We ran optB88-vdW on a neutral Ge vacancy in Si4C3Ge [Pmn21] (32-atom cell) and found that its N(E) within ~0.4 eV of E_F is 0.110 states/eV per atom.
We ran DFT-PBEsol on ordered In2Se0.75S0.25 [Cm, monoclinic] and found that its N(E) within ~0.4 eV of E_F is 0.295 states/eV per atom, its Voigt–Reuss–Hill shear modulus is 18.98 GPa, its Young's modulus (Voigt–Reuss–Hill average) is 49.07 GPa, its highest phonon frequency at q = 0 for the cell used in the calculation is 169.2 cm^-1, its energy of mixing ΔE_mix (reference states: In2Se and In2S, both in space group Cmcm) is 2.421 meV atom⁻¹ and its Poisson's ratio ν_H in the Hill approximation is 0.293.
When a neutral N interstitial in Zr2Rh3Si [R-3m] (24-atom cell) is calculated with OFR2, the N(E) within ~0.4 eV of E_F is 0.581 states/eV per atom.
When LaPtGeSi [P21/m, monoclinic] is calculated with MVS, the N(E) within ~0.4 eV of E_F is 0.335 states/eV per atom.
We ran DFT (r2SCAN) on a neutral Al vacancy (8-fold site) in intermetallic RhAl3 [P42/mnm, tetragonal] (32-atom simulation cell) and found that its N(E) within ~0.4 eV of E_F is 0.268 states/eV per atom.
When a Zr atom occupying an Y lattice site (14-fold site) in intermetallic Y6PtIn2 [P-62m, hexagonal] (site fraction 1/18) is calculated with hybrid DFT (HSE06), the N(E) within ~0.4 eV of E_F is 0.953 states/eV per atom.
We ran DFT-PBEsol on intermetallic Au6Zn8Sn [R-3, rhombohedral] and found that its N(E) within ~0.4 eV of E_F is 0.259 states/eV per atom.
We ran hybrid DFT (HSE06) on a C atom occupying a Ge lattice site in Cu2GeTe3 [Cm, monoclinic] (site fraction 1/5) and found that its N(E) within ~0.4 eV of E_F is 0.157 states/eV per atom.
When Ni substituting for Pd in RhPdAgIn [F-43m] (1 in 8) is calculated with vdW-DF3-opt2, the N(E) within ~0.4 eV of E_F is 0.378 states/eV per atom.
We ran r²SCAN+rVV10 on neutral Sn on the In site in intermetallic Sr3PtIn3Sn2 [P31m, trigonal] (27-atom simulation cell) and found that its N(E) within ~0.4 eV of E_F is 0.327 states/eV per atom.
When Hf substituting for Ni in LaNiO3 [R-3c] (25% Hf) is calculated with r²SCAN+rVV10, the N(E) within ~0.4 eV of E_F is 0.088 states/eV per atom, the DOS spin polarization near E_F is 92.26 %, the total spin magnetic moment of the cell is 4 Bohr magnetons and the maximum site-projected spin moment is 1.406 Bohr magnetons.
When a Cl atom occupying an O lattice site in BaRu2O6 (barium ruthenium oxide) [P-31m, trigonal] (x_Cl = 16.7%) is calculated with hybrid DFT (HSE06) (remark: doubtful: the average over energy may be far from the value at the Fermi level itself, and can even change the other way), the N(E) within ~0.4 eV of E_F is 0.285 states/eV per atom.
When ordered W0.5Mo0.5Ge2 [Cmmm, orthorhombic] is calculated with DFT (r2SCAN), the N(E) within ~0.4 eV of E_F is 0.207 states/eV per atom.
When Nb5CrCN5 [Pm, monoclinic] is calculated with DFT-PBEsol (remark: not the ground state), the N(E) within ~0.4 eV of E_F is 0.437 states/eV per atom, the DOS spin polarization near E_F is 7.46 % and the maximum site-projected spin moment is 2.443 Bohr magnetons.
When a neutral Nb vacancy in intermetallic HfTa2Nb2 [R-3m, rhombohedral] (35-atom simulation cell) is calculated with DFT-PBEsol, the N(E) within ~0.4 eV of E_F is 1.242 states/eV per atom.
When an As atom occupying a P lattice site in a sheet of AgP2F12 (site fraction 1/6) is calculated with hybrid DFT (HSE06) (remark: doubtful: the average over energy may be far from the value at the Fermi level itself, and can even change the other way), the N(E) within ~0.4 eV of E_F is 0.174 states/eV per atom.
When a neutral Ti vacancy (site 1 of 3) in Ti5O (titanium oxide) [C2/c, monoclinic] (36-atom simulation cell) is calculated with DFT (r2SCAN), the N(E) within ~0.4 eV of E_F is 0.831 states/eV per atom.
We ran DFT-PBEsol on a Co atom occupying a Pt lattice site (next to 12 Pt) in intermetallic Pt7Cu [Fm-3m, cubic] (site fraction 1/28) and found that its N(E) within ~0.4 eV of E_F is 1.133 states/eV per atom, its DOS spin polarization near E_F is -5.15 % and its maximum site-projected spin moment is 1.995 Bohr magnetons.
When the neutral N self-interstitial in V3N2 (vanadium nitride) [R-3c, rhombohedral] (40-atom simulation cell) is calculated with AM05, the N(E) within ~0.4 eV of E_F is 0.728 states/eV per atom.
When a H atom occupying an O lattice site (site 1 of 4) in ordered Hf0.5Ti0.5WO4 [Cmm2, orthorhombic] (x_H = 12.5%) is calculated with BLYP, the N(E) within ~0.4 eV of E_F is 0.399 states/eV per atom.
When a Bi atom occupying a S lattice site (site 7 of 8) in NbW3S8 (niobium tungsten sulfide) [Pm, monoclinic] (site fraction 1/32) is calculated with r²SCAN+D3(BJ), the N(E) within ~0.4 eV of E_F is 0.253 states/eV per atom.
When an isolated sheet of Cu2TiTe3 (copper titanium telluride) is calculated with r²SCAN-L, the N(E) within ~0.4 eV of E_F is 0.281 states/eV per atom.
When a neutral Ta vacancy in Ca2TaPt3Si4 (calcium tantalum platinum silicide) [P-4m2, tetragonal] (40-atom simulation cell) is calculated with DFT (LDA), the N(E) within ~0.4 eV of E_F is 0.448 states/eV per atom.
When a neutral H interstitial in Mg2TaPd9 [P4/mmm] (24-atom cell) is calculated with DFT (r2SCAN), the N(E) within ~0.4 eV of E_F is 0.597 states/eV per atom.
When a Zn atom occupying a Cu lattice site in intermetallic CoAg2Cu [Cm, monoclinic] (site fraction 1/9) is calculated with DFT (LDA), the N(E) within ~0.4 eV of E_F is 0.791 states/eV per atom, the DOS spin polarization near E_F is -60.84 %, the total spin magnetic moment of the cell is 14.36 Bohr magnetons and the maximum site-projected spin moment is 1.654 Bohr magnetons.
When Mg2AgAuO4 (magnesium silver gold oxide) [Cmmm, orthorhombic] is calculated with revTPSS, the N(E) within ~0.4 eV of E_F is 0.292 states/eV per atom.
When an As atom occupying a Sn lattice site (8-fold site) in intermetallic BaPtSn3 [I4mm, tetragonal] (site fraction 1/15) is calculated with DFT (r2SCAN), the N(E) within ~0.4 eV of E_F is 0.335 states/eV per atom.
When Fe2NiGa [P4/mmm] is calculated with DFT-PBEsol, the N(E) within ~0.4 eV of E_F is 0.789 states/eV per atom, the DOS spin polarization near E_F is -41.79 %, the Voigt–Reuss–Hill shear modulus is 54.97 GPa, the Young's modulus (Voigt–Reuss–Hill average) is 150.4 GPa, the C11 is 213.9 GPa and the C12 is 203.1 GPa.
When a Zr atom occupying a vanadium lattice site in Cu3Au-type VIr3 (x_Zr = 12.5%) is calculated with r²SCAN+SOC, the N(E) within ~0.4 eV of E_F is 0.566 states/eV per atom.
When a P atom occupying a Te lattice site (site 1 of 2) in Y8GaTe4S3 [R-3m, rhombohedral] (site fraction 1/8) is calculated with r²SCAN+SOC, the N(E) within ~0.4 eV of E_F is 0.359 states/eV per atom.
When a neutral S vacancy (next to 4 Rh) in Rh5NiS8 (rhodium nickel sulfide) [I-4m2, tetragonal] (28-atom simulation cell) is calculated with DFT-PBEsol, the N(E) within ~0.4 eV of E_F is 0.606 states/eV per atom.
We ran DFT (r2SCAN) on Si4C3Sn [R3m, rhombohedral] and found that its N(E) within ~0.4 eV of E_F is 0.104 states/eV per atom.